Computed values

1. the reaction SiHCl* → SiH* + Cl* on Cu(111): r2SCAN+rVV10//rev-vdW-DF2 (remark: not checked against measurements) reaction energy (each species adsorbed separately) -0.31 eV
2. the reaction CH3NH2* → CH3NH* + H* on Co/Si-terminated CoSi(100): r2SCAN+rVV10//rev-vdW-DF2 (remark: not checked against measurements; the slab's lower magnetic state isn't used) reaction energy (each species adsorbed separately) 0.06 eV
3. splitting of adsorbed SiClN(C(CH₃)(NCH₃))(CH₃) into surface-bound SiCl and N,N'-dimethylacetamidinate fragments on the NiSi₂(111) face terminated by silicon, Me-amd: N,N'-dimethylacetamidinate: r2SCAN+rVV10//rev-vdW-DF2 (remark: not checked against measurements) reaction energy (each species adsorbed separately) 0.25 eV
4. SiO₂ (amorphous, free surface OH: 1.4 nm⁻²), etch step (*O)3Si(OH) + HF(g) + HF(g) → (*O)2SiF(OH) + *OH + HF(g) (HF breaking the Si-O back bond, with a second HF as the proton's relay), scission of the 1.66 Å bond at the Si with starting Si-O bonds of 1.62, 1.63, 1.65 and 1.66 Å, in-plane cell area 1.45 nm²: r2SCAN+rVV10 (remark: not checked against measurements; one patch of a glass that a learned potential made; one site of one small amorphous model; the surface is metastable, as it has a lower form) reaction energy (from the separated reactants to the separated products) -2.10 eV, reaction energy (from the separated reactants to the adsorbed products, before desorption) -2.62 eV, desorption energy of the gaseous product 0.52 eV
5. clean GaAs(111)B-(2×2) surface, reaction In(CH3)3(g) → In(CH3)2* + CH3* (dissociative adsorption) at two atoms of one trimer (bare As and bare As), A = 1.66 nm² per surface cell: HSE06-D3(BJ)//r2SCAN+rVV10 (remark: not checked against measurements; other bonds change too) reaction energy (from the separated reactants to the product) -0.28 eV
6. reaction Ru(chd)(CO)3* → Ru(cyclo[CH2CHCHCHCHCH])(CO)3* + H* on Ru(0001), chd: 1,3-cyclohexadiene: optB88-vdW//rev-vdW-DF2 (remark: this method puts whole depositions too far uphill) reaction energy (each species adsorbed separately) -0.27 eV
7. elementary step *EtCp + *O → *cyclo[C(CHCH₃)CHCHCHCH] + *OH over Rh(211): optB88-vdW//rev-vdW-DF2 (remark: not checked against measurements) reaction energy (each species adsorbed separately) -0.44 eV
8. Si(100)-(2×1) with H-Si-Si-H surface dimers (one H per dimer atom), reaction Si-H* + BCl3 → Si-Cl* + BHCl2, A = 1.18 nm² per cell: HSE06-D3(BJ)//r2SCAN+rVV10 (remark: not checked against measurements) reaction energy (from the separated reactants to the adsorbed products) -0.45 eV, reaction energy (from the separated reactants to the separated products) -0.27 eV, desorption energy of the gaseous product 0.18 eV